Pb2SnSiP4 (I-4); SCAN0; calculated band gap: 1.08 eV
hexagonal W2Ir3Co3 (P-6m2, #187), (11-20) biaxial strain, ε = +0.75%; PBEsol+DMFT; calculated band gap: 0.00 eV